Computed values

ordered In₀.₅Ga₀.₅P (P3m1, #156), +1.6% isotropic strain within the (0001) plane by GW (G0W0 from PBE) -> calculated band gap 1.08 eV [experiment: unstrained In0.5Ga0.5P (phase not stated): band gap 1.86 eV (lattice-matched to GaAs; varies with ordering)]